Calculations on a Ga atom (neighbours O at 1.83, 1.87 and 1.95 Å; nearest metal Ga at 2.76 Å; 1.83 Å from the defect) with the most spin in its sphere at an O vacancy (charge +1; the missing O was bonded to 3 In and 1 Ga; nearest metals Ga at 1.8 Å, In at 2.3 Å, In at 2.5 Å, In at 2.7 Å and Ga at 3.3 Å) in reduced-density amorphous InGaZnO4 (ρ = 5.53 g cm⁻³) with r²SCAN (remark: not checked against measurements; a learned potential made the glass; this method's Ga and In couplings were 30 to 70% too small in two measured radicals; the isotropic part lacks core polarization; this form is never the stable one in HSE06) yield an isotropic ⁶⁹Ga hyperfine coupling of 2850 MHz, a principal ⁶⁹Ga hyperfine value (smallest in size) of 2772 MHz, a principal ⁶⁹Ga hyperfine value (middle in size) of 2775 MHz and a principal ⁶⁹Ga hyperfine value (largest in size) of 3002 MHz. Calculations on the reaction Ti(NMe2)4 → Ti(NMe2)3* + NMe2* (Ti(NMe2)4 = tetrakis(dimethylamido)titanium) at a full inhibitor layer of butanethiol (bound by BuSH → C4H9S* + ½ H2; 5.7 per nm²) on bare Ru(0001) (1.57 nm² cell) with r²SCAN+rVV10 (remark: not checked against measurements; a surface atom is drawn up, over an unknown barrier; the top may be a constrained point on the way into the layer) yield a transition-state energy (relative to the separated reactants) of 7.07 eV and a shift of the transition-state energy by the inhibitor (inhibited less uninhibited surface, each at its best site) of 10.06 eV. With r²SCAN ΔSCF on r²SCAN+rVV10 geometries, we obtain for a surface C atom (bonded to 3 H, and to C of the adsorbate; 1.1 Å above the adsorbate-free surface's top heavy atom) beside reacted HCOOH (turned into C2H5O2 (with CH3 from the slab, on Si)) on SiO2 (amorphous, Si-CH3 coverage 4.1 nm⁻²) (at a coverage of 0.69/nm²) (remark: its lab check passed, but had no case like this; one small patch, and a learned potential made the glass; other products may be lower) a core-level C 1s binding energy (from the vacuum level of the adsorbate-free surface, calibrated to one measured line) of 290.33 eV. With HSE06 at r²SCAN's lattice, we obtain for C on Si's site next to Mg on Si's site in beta-Si3N4 (space group P63/m) (charge 0, C1 symmetry) (remark: further local modes may be missing) a bond length C-N (the shortest at the defect) of 1.313 Å. Calculations on TaCl5/AlCl3/H2 thermal ALD of Al3Ta (dosed in that order) on Al-terminated Al3Ta(110) (doses: 10 Pa for 2 s then 100 Pa for 10 s then 100 Pa for 10 s, with 5 s purges) with a mean-field microkinetic model on rev-vdW-DF2 (worse than guessing on published processes) (remark: this model missed its lab check; saturation is unsure, as dense layers rebuild the surface; no growth of Al3Ta; that may be false, as this functional puts deposition too far uphill) yield a net Al growth per cycle (200 °C) of 0.00 atoms/nm², a net Ta growth per cycle (200 °C) of 0.00 atoms/nm², a net Al growth per cycle (300 °C) of 0.00 atoms/nm², a net Ta growth per cycle (300 °C) of 0.00 atoms/nm², a net Al growth per cycle (400 °C) of 0.00 atoms/nm² and a net Ta growth per cycle (400 °C) of 0.00 atoms/nm². With PBEsol, we obtain for Be-substituted polar orthorhombic HfO2 with Be on 3.12% of cation sites and 1.56% of the O sites vacant to compensate it (Hf31BeO63 SQS (one configuration), (111) film, in-plane strain +2% biaxial, single domain, long axis labelled 1, polarization axis labelled 3 with its sense taken from the fluorite parent) (remark: not checked against measurements) an elastic constant C11 of 286 GPa, an elastic constant C22 of 357 GPa, an elastic constant C33 of 355 GPa, an elastic constant C23 of 108 GPa, an elastic constant C13 of 80 GPa and an elastic constant C12 of 103 GPa. With HSE06, we obtain for Hf-site Cr (Cr_Hf) in monoclinic hafnium oxide (charge -2, spin 2, about C1 symmetry, nucleus: Cr with 4 O at 1.98 to 2.13 Å, part of the defect and with the most spin) (remark: transition-metal guests' couplings missed their lab check; the orbital term is left out, and may be large) a principal ⁵³Cr hyperfine value (smallest in size) of 7.33 MHz, a principal ⁵³Cr hyperfine value (middle in size) of 21.2 MHz, a principal ⁵³Cr hyperfine value (largest in size) of 25.2 MHz and a core-polarization part of the isotropic ⁵³Cr hyperfine coupling of 51.9 MHz. Calculations on the Ge–vacancy pair (Ge_Mo–V_Mo) in bcc molybdenum (in the energetically most favorable arrangement on its migration route) with RPBE (remark: the same calculation in PBEsol missed its lab check) yield a lowest principal value of the elastic dipole (positive if it expands the crystal) of -11.6 eV, a middle principal value of the elastic dipole (positive if it expands the crystal) of -10.4 eV and a highest principal value of the elastic dipole (positive if it expands the crystal) of -10.4 eV. Calculations on chain-C6(ad) → CCCCC(ad) + C(ad) on iridium (211) (chain-C6: a chain of bare carbon atoms) with harmonic transition-state theory on optB88-vdW//rev-vdW-DF2 (remark: the same calculation in rev-vdW-DF2 missed its lab check on barriers; a much lower path may exist) yield a log10 of the forward rate constant in s⁻¹ (200 °C) of 3.8, a log10 of the forward rate constant in s⁻¹ (300 °C) of 5.6, a log10 of the forward rate constant in s⁻¹ (400 °C) of 6.9 and a log10 of the backward rate constant in s⁻¹ (300 °C, per site at unit coverages) of -1.9. Calculations on an N atom (bonded to 2 C and Hf) of intact adsorbed HfCp(NMe2)3 on clean (-111) face of ZrO2 in the monoclinic phase (at a coverage of 0.75/nm²) with PBEsol ΔSCF on r²SCAN+rVV10 geometries (remark: its lab check passed, but had no case like this) yield a core-level N 1s binding energy (from the vacuum level of the adsorbate-free surface, calibrated to one measured line) of 402.72 eV. Calculations on the etch step (*Si)2(*SiH)Si(OH) + H2O(g) + H2O(g) → (*Si)(*SiH)Si(OH)2 + *SiH + H2O(g) (H2O breaking the Si-Si back bond, with a second H2O as the proton's relay) on Si(100) 2×1 with each dimer OH-capped on one atom and H-capped on the other, the OH-capped atoms all on the same side of the row (1.18 nm² surface cell) with rev-vdW-DF2//r²SCAN+rVV10 (remark: r2SCAN+rVV10 missed its lab check on barriers; a higher saddle may lie on the way) yield an activation barrier (from the adsorbed state) of 1.70 eV, a transition-state energy (relative to the separated reactants) of 0.43 eV and a reverse barrier (from the adsorbed products) of 1.26 eV. With r²SCAN, we obtain for substitutional Cl on Si sites at the (114)[1-10] symmetric tilt grain boundary of C11b-WSi2 (X_Si substitutional at the GB, distance to GB plane 0.7 Å, one X atom per 0.82 nm²) (remark: not checked against measurements) a segregation energy from a substitutional site in bulk WSi2 (negative if bound) of -1.37 eV.